Crystal & Symmetry & Method & Atomisation energy per atom within the random phase approximation (RPA) [eV atom⁻¹] \\
\hline
HfSnF6 & R-3 & the RPA on formation and cohesion (on r2SCAN's orbitals) & 5.00 \\